Computed values

orthorhombic NiSiTi (No. 62), (001) surface, thickness t = 10.4 Å / r2SCAN / mean density of states in a window of roughly ±0.2 eV centred on EF: 0.732 states/eV per atom